First-principles data

Within r2SCAN+rVV10, MoO2Cl2 adsorbed on a full inhibitor layer of (dimethylamino)trimethylsilane (bound by SiMe3(NMe2) + H* → SiC3H9* + C2H7N; 2.8 per nm²), less one molecule per cell, on OH-terminated wurtzite ZnO(0001) with a bridging hydroxyl density of 5.6 nm⁻² (1.44 nm² supercell) (remark: the polar slab has an unscreened field) is found to have a closest O···Zn contact, O of the molecule to Zn of the surface of 2.00 Å, a closest Mo···O contact, Mo of the molecule to O of the surface of 2.07 Å, a precursor Mo height relative to the top of the undisturbed layer (highest heavy atom) of -0.9 Å and a q_Bader of the adsorbed molecule of -0.28 e.